First-principles data

With transition-state theory on r²SCAN+rVV10, we obtain for the reaction Hf(NO3)4 → Hf(NO3)3* + NO3* at a full inhibitor layer of aniline (bound by aniline + OH* → C6H6N* + H2O; 4.2 per nm²) on amorphous HfO₂ with 6.7 OH/nm² (1.19 nm² slab cell, gas phase at 10 Pa) (remark: not checked against measurements; a higher saddle may lie on the way; from a constrained structure, not a true saddle; one patch of a glass that a learned potential made; other bonds change too; the product can fall back, so it assumes a further step that takes 1 s; with estimated vibrations) a log10 of the net rate per site in s⁻¹, ignoring competing reactions (150 °C) of -30.9, a log10 of the net rate per site in s⁻¹, ignoring competing reactions (250 °C) of -28.1 and a log10 of the net rate per site in s⁻¹, ignoring competing reactions (350 °C) of -26.1.

With transition-state theory on rev-vdW-DF2//r²SCAN+rVV10, we obtain for the reaction C8H18O3P* + H2 → OctPO3H2 + H* at a full inhibitor layer of octylphosphonic acid (bound by OctPO3H2 → PC8H18O3* + ½ H2; 5.0 per nm²) on bare TiN(100) (1.78 nm² cell, gas at 10 Pa) (remark: r2SCAN+rVV10 missed its lab check on layers' densities and losses; the saddle may be that of another motion) a Arrhenius activation energy of the reaction from the adsorbed state (250 °C) of 1.62 eV, a log10 of the rate constant of the reaction from the adsorbed state in s⁻¹ (250 °C) of -3.2, a log10 of the reverse rate constant in s⁻¹ (250 °C) of 10.5 and a log10 of the reaction probability per collision (250 °C) of -32.6.